Simulation summary

O vacancy with added 2 H near the interface of SiO2 on the polar faces of 4H-SiC, in a-SiO2 2.6 Å from interface 1, the Si-face 4H-SiC(0001)/a-SiO2 interface by TASK (remark: one site in one model; a metastable level in HSE06; includes a wider rearrangement of the stack; its rebonding leaves an atom further out short of a bond; the same calculation in HSE06 missed its lab check) => +2/+1 trap level above the valence band edge of 4H-SiC 0.81 eV, +1/0 trap level above the valence band edge of 4H-SiC 0.33 eV